DFT results

Be(N₃)Cl (No. 13) was studied in r²SCAN+rVV10, where its volumetric mass density equals 1.99 g/cm^3, its energy relative to competing phases equals 298 meV per atom and its E_coh equals 4.37 eV per atom.
CsTaB2O6 (Pmn21) was studied in r²SCAN, where its volumetric mass density equals 4.90 g/cm^3, its energy relative to competing phases equals -19 meV per atom and its E_coh equals 6.60 eV per atom.
Within r²SCAN, BaSrNiCu (P63mc) is found to have a volumetric mass density of 4.50 g/cm^3 and an E_coh of 3.11 eV per atom.
AgPb₄Te₄I (No. 87) was studied in r²SCAN+rVV10, where its volumetric mass density equals 7.90 g/cm^3, its energy relative to competing phases equals 39 meV per atom and its E_coh equals 3.13 eV per atom.
Rb₂ZrBr₆ (No. 225) was studied in r²SCAN+rVV10, where its volumetric mass density equals 4.14 g/cm^3, its energy relative to competing phases equals -78 meV per atom and its E_coh equals 3.70 eV per atom.
Within r²SCAN, LaSb₂O₄Cl (No. 123) is found to have a volumetric mass density of 5.97 g/cm^3, an energy relative to competing phases of 72 meV per atom and an E_coh of 4.81 eV per atom.
Within r²SCAN+rVV10, Y₂Zn₆Ge₃ (No. 189) is found to have a volumetric mass density of 6.77 g/cm^3, an energy relative to competing phases of 9 meV per atom, an E_coh of 3.26 eV per atom and a D(EF) of 0.15 per eV per atom.
LiPbLaCl6 (P3) was studied in r²SCAN+rVV10, where its volumetric mass density equals 4.47 g/cm^3, its energy relative to competing phases equals 23 meV per atom and its E_coh equals 4.08 eV per atom.
BiCdSe (R-3m) was studied in r²SCAN+rVV10, where its volumetric mass density equals 7.08 g/cm^3, its energy relative to competing phases equals 93 meV per atom, its E_coh equals 2.58 eV per atom and its D(EF) equals 0.01 per eV per atom.
Within r²SCAN+rVV10, Cs₂MgI₂Br₂ (No. 139) is found to have a volumetric mass density of 4.26 g/cm^3, an energy relative to competing phases of 7 meV per atom and an E_coh of 3.09 eV per atom.
Within r²SCAN, NaInTi₂O₆ (No. 26) is found to have a volumetric mass density of 5.11 g/cm^3, an energy relative to competing phases of 27 meV per atom and an E_coh of 5.74 eV per atom.
Within r²SCAN, 1T-niobium disulfide (No. 164) is found to have a volumetric mass density of 4.27 g/cm^3, an energy relative to competing phases of 43 meV per atom, an E_coh of 5.28 eV per atom and a D(EF) of 0.67 per eV per atom. Experimentally, NbS2 (phase not stated) has a cohesive energy of 5.68 eV per atom. Experimentally, NbS2 (rhombohedral, R3m) has a density of 4.4 g/cm³ (298 K).
K₃NbWO₇ (No. 11) was studied in r²SCAN+rVV10, where its volumetric mass density equals 4.52 g/cm^3, its energy relative to competing phases equals 50 meV per atom and its E_coh equals 5.68 eV per atom.
Within r²SCAN+rVV10, PdHg₄ (No. 229) is found to have a volumetric mass density of 12.48 g/cm^3, an energy relative to competing phases of -14 meV per atom, an E_coh of 1.60 eV per atom and a D(EF) of 0.23 per eV per atom.
calcium cyanamide (CaCN₂) (No. 166) was studied in GGA-PBEsol, where its volumetric mass density equals 2.33 g/cm^3. Experiment gives it a density of 2.29 g/cm³ (trigonal, 293 K).
Within r²SCAN+rVV10, TlPbTe₂F₂ (No. 99) is found to have a volumetric mass density of 7.22 g/cm^3, an energy relative to competing phases of 85 meV per atom, an E_coh of 3.34 eV per atom and a D(EF) of 0.15 per eV per atom.
Within r²SCAN, CsCuS₂ (No. 63) is found to have a volumetric mass density of 3.06 g/cm^3, an energy relative to competing phases of 57 meV per atom and an E_coh of 3.33 eV per atom.
ordered LaMg₁.₅Cd₀.₅ (No. 194) was studied in r²SCAN, where its volumetric mass density equals 4.69 g/cm^3, its energy relative to competing phases equals 16 meV per atom, its E_coh equals 2.56 eV per atom and its D(EF) equals 0.86 per eV per atom.
Pd₄InPbBi₂ (No. 8) was studied in r²SCAN, where its volumetric mass density equals 11.74 g/cm^3, its energy relative to competing phases equals 56 meV per atom, its E_coh equals 3.59 eV per atom and its D(EF) equals 0.45 per eV per atom.
CdHTeF (P63) was studied in r²SCAN, where its volumetric mass density equals 4.49 g/cm^3, its energy relative to competing phases equals 50 meV per atom and its E_coh equals 2.70 eV per atom.
Na2BeF4 (P21/c) was studied in r²SCAN, where its volumetric mass density equals 2.57 g/cm^3, its energy relative to competing phases equals -28 meV per atom and its E_coh equals 4.60 eV per atom. In the lab, it shows a density of 2.477 g/cm³ (γ', monoclinic, 293 K, pycnometry).
Within rev-vdW-DF2, Rb₄Te (No. 166) is found to have a volumetric mass density of 2.30 g/cm^3, an energy relative to competing phases of 77 meV per atom and a D(EF) of 0.43 per eV per atom.
LiPd₂Cu (No. 123) was studied in GGA-PBEsol, where its volumetric mass density equals 9.17 g/cm^3 and its D(EF) equals 0.45 per eV per atom.
Within r²SCAN, CaIn₈ (No. 139) is found to have a volumetric mass density of 6.71 g/cm^3, an energy relative to competing phases of 37 meV per atom, an E_coh of 2.52 eV per atom and a D(EF) of 0.42 per eV per atom.